Computed values

With r²SCAN+rVV10, we obtain for Cs2CoS2F (P-3m1, no. 164) (+1.5% uniaxial strain along [0001]) a computed minimum direct energy gap of 1.446 eV. Calculations on Nb5Ir (Cmmm) with PET-OMat-S (machine-learned potential) (remark: without LO-TO splitting) yield a highest optical phonon frequency at Γ of 240 cm-1. Calculations on RhAg4 (I4/m, no. 87) (+2.4% uniaxial strain along [001], other dimensions held) with PET-OMat-S (machine-learned potential) yield a lowest zone-center optical phonon frequency (negative if imaginary) of 96.19 cm-1. Calculations on La3YS4 (Cmmm, no. 65) with r²SCAN+SOC yield a cell volume per atom of 24.4 Å^3/atom. Calculations on Li2BaSiO4 (I-42m) with rigid-ion Morse (force field) yield a B0 of 82 GPa. With PBEsol, we obtain for 15R-ZnS (+4.5% biaxial strain in the (0001) plane, other dimensions held) an E_strain of 40.89 meV per atom and an average in-plane normal stress (+ tensile, − compressive) of 6.854 GPa. With PBEsol, we obtain for RaMg2Se3 (Immm, no. 71) a cell volume per atom of 26.6 Å^3/atom. With rVV10, we obtain for SrCaI4 (P2/m, no. 10) (-1% biaxial strain in the (100) plane) a cell volume per atom of 42.0 Å^3/atom. Calculations on SrGeF6 (Fm-3m) with TM yield a ΔEf of -3.10 eV per atom. Calculations on Cs3RbCl4 (Cmmm, no. 65) with MS1 yield a CBM effective mass of 0.45 m_0. Calculations on SrHOI (P63mc) (at 1.5 GPa) with r2SCAN yield a cell volume per atom of 21.9 Å^3/atom. Calculations on SrMg2InGa (Fmm2, no. 42) with PBEsol yield a cell volume per atom of 25.4 Å^3/atom. With r2SCAN, we obtain for YHfGa6 (P4/mmm) a room-temperature resistivity of 15.8 μΩ cm. Calculations on CdZn3S3Te (Cm, no. 8) with r²SCAN+rVV10 (remark: doubtful: it includes the strain energy of another functional's geometry) yield a ΔEf of -0.75 eV per atom. Calculations on Nb4Mo3Ir (Pmmm, no. 47) with optB86b-vdW (remark: doubtful: it includes the strain energy of another functional's geometry) yield a ΔEf of -0.25 eV per atom. With r²SCAN+SOC, we obtain for MgHg3S2Se2 (R3m, no. 160) a density of states N(E) averaged over approximately EF ± 0.2 eV of 0.389 states/eV per atom.